HSE06 on r2SCAN geometries gives Se-doped In2O3 (Ia-3, 4.17% of O sites substituted, 1.9×10²¹ cm⁻³) (periodic array of neutral dopants, at the undoped r2SCAN lattice, no spin-orbit coupling) (remark: not checked against measurements) a calculated first moment of the lowest in-gap impurity band above the VBM of 0.47 eV, a calculated lowest in-gap impurity band, lower edge relative to the valence band maximum of 0.32 eV, a calculated top of the lowest impurity-state band in the gap above the valence band maximum of 0.63 eV, an occupation of the lowest impurity band in the band gap of 100 %, a Se contribution to the lowest impurity band within the band gap of 29 % and a share of the lowest impurity band in the gap residing on Se's neighboring atoms of 10 %.
LAK on r2SCAN geometries predicts that Pmc21 MgZnO2 doped with 2.6×10^21 cm^-3 Ge on Zn sites (12.5% substitution) (ordered alloy, periodic array of neutral dopants, at the undoped r2SCAN lattice, site symmetry m, no spin-orbit coupling) (remark: not checked against measurements; the host is distorted throughout the cell; another form is close in energy, and other methods may prefer it) has a calculated first moment of the lowest in-gap impurity band above the VBM of 0.22 eV, a calculated lowest in-gap impurity band, lower edge relative to the valence band maximum of 0.08 eV, a calculated top of the lowest impurity-state band in the gap above the valence band maximum of 0.30 eV, an occupation of the lowest impurity band in the band gap of 100 %, a Ge contribution to the lowest impurity band within the band gap of 7 % and a share of the lowest impurity band in the gap residing on Ge's neighboring atoms of 22 %.
TASK on r2SCAN geometries predicts that Pmc21 MgZnO2 doped with 2.6×10^21 cm^-3 Sn on Mg sites (12.5% substitution) (ordered alloy, periodic array of neutral dopants, at the undoped r2SCAN lattice, no spin-orbit coupling) (remark: not checked against measurements; the host is distorted throughout the cell) has a calculated first moment of the lowest in-gap impurity band above the VBM of 0.17 eV, a calculated lowest in-gap impurity band, lower edge relative to the valence band maximum of 0.08 eV, a calculated top of the lowest impurity-state band in the gap above the valence band maximum of 0.26 eV, an occupation of the lowest impurity band in the band gap of 100 %, a Sn contribution to the lowest impurity band within the band gap of 0.0 % and a share of the lowest impurity band in the gap residing on Sn's neighboring atoms of 22 %.